Computed values

SnPtSe4 (space group P2/m) by rev-vdW-DF2 (remark: doubtful: it includes the strain energy of another functional's geometry) → energy of formation -0.34 eV per atom
SiAl7 (space group P4/mmm) by r2SCAN → density of states within about 0.4 eV of the Fermi level 0.385 states/eV per atom